r2SCAN+rVV10 run on RbK2In3Br6 in C2/m finished: field gradient Vzz (Rb) = 1.50 ×10²¹ V/m², field gradient's asymmetry (Rb) = 0.79, quadrupole coupling size (Rb) = 4.83 MHz, highest NQR line (Rb) = 2.66 MHz, field gradient Vzz (K) = -0.39 ×10²¹ V/m², field gradient's asymmetry (K) = 0.15
r2SCAN run on Sc3 Sn2 Zr1 in Cmmm finished: field gradient Vzz (Zr) = 3.68 ×10²¹ V/m², field gradient's asymmetry (Zr) = 0.15, quadrupole coupling size (Zr) = 15.6 MHz, highest NQR line (Zr) = 4.67 MHz, field gradient Vzz (Sn) = 4.98 ×10²¹ V/m², field gradient's asymmetry (Sn) = 0.48
r2SCAN run on Ag1 In3 Ir1 Pt1 Y3 in P-6 finished: field gradient Vzz (Y) = 6.15 ×10²¹ V/m², field gradient's asymmetry (Y) = 0.39, field gradient Vzz (Ag) = 4.73 ×10²¹ V/m², field gradient's asymmetry (Ag) = 0.00, field gradient Vzz (In) = -9.87 ×10²¹ V/m², field gradient's asymmetry (In) = 0.46
r2SCAN run on Cu2 Mg1 Rh1 Sc4 in R-3m finished: field gradient Vzz (Cu) = 0.01 ×10²¹ V/m²